Computed values

[an independent-particle absorption spectrum (r²SCAN, shifted to HSE06's gap)] Pb2P2O7 (space group P-1), gap: HSE06, wavelength: 589, thickness: 500: theoretical absorption onset relative to the band gap = 0.33 eV, index of refraction n for 589 nm light = 1.90, optical anisotropy Δn (589 nm) = 0.023
[an independent-particle absorption spectrum (r²SCAN, shifted to HSE06's gap)] Sr3(BO3)P (space group P63/mmc), gap: HSE06, wavelength: 589, thickness: 500: theoretical absorption onset relative to the band gap = 0.46 eV, index of refraction n for 589 nm light = 2.24, optical anisotropy Δn (589 nm) = 0.111
[an independent-particle absorption spectrum (r²SCAN, shifted to HSE06's gap)] Ca4NCl5 (space group C2/m, no. 12), gap: HSE06, wavelength: 589, thickness: 500: theoretical absorption onset relative to the band gap = 0.06 eV, index of refraction n for 589 nm light = 1.86, optical anisotropy Δn (589 nm) = 0.027
[an independent-particle absorption spectrum (r²SCAN, shifted to HSE06's gap)] chalcopyrite MgSiP2 (space group I-42d, no. 122), gap: HSE06, wavelength: 589, thickness: 500: theoretical absorption onset relative to the band gap = 0.84 eV, index of refraction n for 589 nm light = 3.01, optical anisotropy Δn (589 nm) = 0.050